Calculated properties

compound; case; method; remark; shortest bond from adsorbate S to surface W [Å]
EtSH adsorbed on W(110), with half a layer of O in threefold hollows (2×1); coverage 0.88 per nm², intact; vdW-DF2; at best metastable, as a reacted form is lower in r2SCAN+rVV10; 2.75